polar orthorhombic hafnium dioxide (No. 29), C(O)-F(O) associate, charge +2, spin 1/2, on the O site with 3 Hf at a mean 2.10 Å and the O site with 3 Hf at a mean 2.10 Å, about C1 symmetry, nucleus: Hf with 7 O at 2.04 to 2.21 Å and 1 C at 2.85 Å, 2.85 Å from the atom with the most spin
functional: r2SCAN on HSE06 geometries
remark: the electron may be partly the host's own; the isotropic part lacks core polarization
A_iso(¹⁷⁷Hf): 6.42 MHz
¹⁷⁷Hf anisotropic hyperfine parameter b (A∥ = a + 2b): 1.10 MHz

HZO (No. 7), Al(Zr)-N(O) associate, polar orthorhombic phase, Hf and Zr in alternate (001) planes, charge +3, spin 1/2, on the O site with 1 Hf and 2 Zr at a mean 2.11 Å, about C1 symmetry, nucleus: Hf with 7 O at 2.10 to 2.25 Å, 3.17 Å from the atom with the most spin
functional: HSE
remark: the isotropic part lacks core polarization
A_iso(¹⁷⁷Hf): 12.6 MHz
¹⁷⁷Hf anisotropic hyperfine parameter b (A∥ = a + 2b): 1.27 MHz

HfSiO4 (I41/amd), Co on Hf's site, charge -3, spin 1, about C2v symmetry, nucleus: Hf with 8 O at 2.00 to 2.36 Å, 3.4 Å from the atom with the most spin, mean of 2 alike
functional: PBEsol on HSE06 geometries
remark: hardly checked against measurements for such a metal; the isotropic part lacks core polarization
A_iso(¹⁷⁷Hf): -1.02 MHz
¹⁷⁷Hf anisotropic hyperfine parameter b (A∥ = a + 2b): 0.31 MHz

alpha-aluminium oxide, C(Al)-Hf(Al) associate, charge +1, spin 1/2, about C3 symmetry, nucleus: Hf with 6 O at 1.99 to 2.08 Å, part of the defect, 3.09 Å from the atom with the most spin
functional: HSE
remark: this charge is never the stable one; the isotropic part lacks core polarization
A_iso(¹⁷⁷Hf): -5.47 MHz
¹⁷⁷Hf anisotropic hyperfine parameter b (A∥ = a + 2b): 0.13 MHz